According to rev-vdW-DF2, one substitutional fluorine atom on the molybdenum sublattice 2.3 Å beneath the Mo/Si-terminated (110) facet of tetragonal-phase MoSi$_{2}$ (off-site relaxation of F) (remark: this method missed its lab check on pure metals) has a substitution energy of F for Mo (F referenced to gas-phase HF minus ½ H$_{2}$, Mo to solid Mo) of 3.90 eV and an E$_{seg}$ (vs. equivalent site 4.6 Å deep, negative when this site is preferred) of -0.38 eV.